DFT results

compound, symmetry, system, method, result
alpha-GeSe, Pnma, +1% biaxial strain in the (100) plane, rVV10, strain energy 1.313 meV atom⁻¹; average in-plane stress (tensile positive) 0.811 GPa
Hf4CN3, Cmmm, +3% biaxial strain in the (100) plane, r2SCAN meta-GGA, a 6.325 Å; cell length b 9.358 Å; lattice parameter c 3.306 Å; crystallographic density D_x 13.04 g/cm3; average nearest-neighbor distance 2.285 Å; minimum first-shell distance around Hf 2.276 Å
Mn4TaSc, P-6m2, "+2.4% biaxial strain in the (0001) plane, other dimensions held", r2SCAN+rVV10, "near-Fermi-level density of states (DOS, window half-width ≈ 0.4 eV) 1.250 states/eV per atom"
Ga2Y, P6/mmm, -, PET-MAD-S 1.6 (machine-learned potential), bulk modulus B_0 75 GPa